DFT results

The (20-1) surface of Mg2ZrO4 (C2/m) (ending in O over Mg, from the bulk band edges) was studied in DFT-HSE06, where its IP equals 6.7 eV.
A vacant Mg site in magnesium silver antimonide (I4̄c2, No. 120) was studied in r²SCAN with HSE06 band edges, where its acceptor ionization energy (-/0) equals 0.00 eV, its transition level ε(-/0) measured down from the CBM equals 0.29 eV, its transition level ε(2-/-) measured from the VBM equals 0.01 eV and its transition level ε(2-/-) measured down from the CBM equals 0.28 eV.
The (011) surface of NbCo2B (P21/c) (ending in B over Co) was studied in DFT-r2SCAN, where its γ_surf equals 2.8 J m⁻².
The (110) surface of Ni3Ga (Pm-3m) (ending in NiGa over 2 Ni) was studied in DFT-r2SCAN, where its work function φ equals 4.4 eV.
Within DFT-r2SCAN, a neutral vacant O site in diaspore (aluminium oxide hydroxide) (Pnma, No. 62) (Wyckoff 4c, x = 0.45, y = 0.25, z = 0.3, oxygen-rich) is found to have an unrelaxed defect formation energy of 7.10 eV and a change in net magnetic moment of 0.0 μ_B.
Within DFT-HSE06, rhombohedral bismuth iron oxide (112̄0) (terminated by O over O and O, from the bulk band edges) is found to have an IP of 7.3 eV.
Within r²SCAN+U, Rb₂NaMoF₆ (111) (Fm3̄m, No. 225) (terminated by a half-occupied layer of Na over RbF₃) is found to have a γ_surf of 0.5 J m⁻².
Within r²SCAN with HSE06 band edges, a Sn-on-Mg antisite in inverse spinel magnesium orthostannate (Imma, No. 74) (4c site (0.25, 0.25, 0.25), most favorable growth conditions for this defect) (remark: further charges may be stable) is found to have a defect formation energy at the valence band maximum (q = +2) of -5.29 eV.
Dy₃CuGeS₇ (101̄0) (P6₃, No. 173) (terminated by S over S and Dy) was studied in DFT-r2SCAN (remark: 4f levels left out), where its direction-averaged surface stress (tensile positive) equals 1.1 N/m.
Within DFT-r2SCAN, the (11-20) surface of La3ZnAlS7 (P63) (ending in La over S) is found to have a shift of the outer La atoms toward the vacuum, relative to the slab midplane of -0.41 Å.
Within DFT-r2SCAN, magnesium hydroxide fluoride (001) (Pnma, No. 62) (terminated by H over a half-occupied layer of F, O and 2 Mg, from the bulk band edges) is found to have a conduction band minimum below the vacuum level of 1.1 eV.
Within r²SCAN with HSE06 band edges, a vacant Se site in Cu₂AlBSe₄ (I4̄, No. 82) is found to have a transition level ε(0/2+) measured from the VBM of 0.45 eV, a transition level ε(0/2+) measured down from the CBM of 2.19 eV, an acceptor ionization energy (-/0) of 1.29 eV, a transition level ε(-/0) measured down from the CBM of 1.34 eV, a transition level ε(2-/-) measured from the VBM of 1.87 eV and a transition level ε(2-/-) measured down from the CBM of 0.77 eV.
Ag₂CuAsO₄ (112) (P1, No. 1) (terminated by a half-occupied layer of O over O, O and O and, on the other side, terminated by a half-occupied layer of O over Ag₂As) was studied in DFT-r2SCAN, where its surface energy γ̄ (mean of top and bottom surfaces) equals 0.54 J m⁻² and its isotropic part of the mean tensile surface stress equals 0.8 N/m.
Within r²SCAN+rVV10 with HSE06 band edges, Ti replacing Cd in wurtzite cadmium(II) selenide is found to have an unpaired electron number in the q = +2 state of 0.00, an unpaired electron number in the q = +1 state of 1 and an unpaired electron number in the q = 0 state of 2.
Within DFT-r2SCAN, CaSc₄Pd₅ (101) (P4/mmm, No. 123) (terminated by a half-occupied layer of CaPd over ScPd) is found to have a work function φ of 3.4 eV.
Er replacing Ba in Ba₄Ga₂O₇ (P2₁/c, No. 14) (4e site at (0.25, 0.21, 0.96), most favorable growth conditions for the defect) was studied in r²SCAN with HSE06 band edges, where its formation energy with the Fermi level at midgap equals 0.15 eV.
PdB₂S₄O₁₆ (P1̄, No. 2) was studied in DFT-HSE06, where its theoretical monolayer bandgap Eg equals 4.09 eV.
Within DFT-r2SCAN, TiTa₂O₆ (010) (P1̄, No. 2) (terminated by Ta over Ti₂O₆) is found to have a shift of the outer Ta atoms toward the vacuum, relative to the slab midplane of -0.41 Å.
Cd₅OS₄ (I4̄m2, No. 119) was studied in r²SCAN with HSE06 band edges, where its p-type Fermi-level pinning energy relative to the valence band maximum equals 0.79 eV and its n-type pinning energy below the conduction band minimum equals -1.29 eV.
The (001) surface of MnCrF4 (P21/c) (ending in F over F and MnCr) was studied in r²SCAN+U, where its γ_surf equals 0.4 J m⁻².
The H–F complex (Hᵢ–Fᵢ) in diamond-cubic germanium (Fd3̄m, No. 227) was studied in DFT-HSE06, where its E_bind (p-type limit, EF = Ev, positive means attraction) equals 0.63 eV, its E_bind (EF = Ev + Eg/2, positive means attraction) equals 0.87 eV, its E_bind (n-type limit, EF = Ec, positive means attraction) equals 0.27 eV and its E_bind (neutral defects, positive means attraction) equals 1.54 eV.
Interstitial H in Cu2SiTe3 (Cc) (in the growth that favours it most) was studied in r²SCAN+rVV10 with HSE06 band edges, where its defect formation energy at the valence band maximum (q = +1) equals 1.65 eV, its defect formation energy at the valence band maximum (q = 0) equals 1.39 eV and its defect formation energy at the valence band maximum (q = -1) equals 1.41 eV.
Within DFT-r2SCAN, AgPSe (011) (Pnma, No. 62) (terminated by AgP over Se) is found to have a shift of the outer P atoms toward the vacuum, relative to the slab midplane of -0.20 Å and a shift of the outer Ag atoms toward the vacuum, relative to the slab midplane of -0.69 Å.
Within r²SCAN with HSE06 band edges, Fe on Sn's site in spinel Sn3N4 (Fd-3m) (site 16d at 0.5 0.5 0.5) (remark: further charges may be stable) is found to have an unpaired electron number in the q = +1 state of 3 and an unpaired electron number in the q = 0 state of 2.